Simulation summary

MgS (P6_3/m) by r2SCAN+rVV10 => mn* parallel to the (001) plane 0.35 m_0, electron m* (∥ c) 0.34 m_0
CdAl4As4S (R3m) by DFT (r2SCAN) => mn* parallel to the (001) plane 0.32 m_0, electron m* (∥ c) 0.50 m_0